First-principles data

At the PBEsol ΔSCF on r²SCAN+rVV10 geometries level, a Ni atom (in HNiS; bonded to S, and to 2 O of the surface) of the adsorbed product of the step O-Ni(C5H5)* + H2S → O-Ni(SH)* + CpH (earlier: NiCp2 binds at O-H and loses Cp as CpH) on α-cristobalite SiO2(101) surface with 4.9 single silanol groups per nm² (adsorption density 0.61 nm⁻²) (remark: not checked against measurements; the product may have lower forms; less sure, as electrons probably drifted into a level that the hole pulls down; about the mean of a spin-split line; functionals disagree widely; less sure for a transition metal in a compound) shows a Ni 2p3/2 binding energy shift relative to Ni bonded to 4 C in gas-phase Ni(CO)4 of -1.39 eV.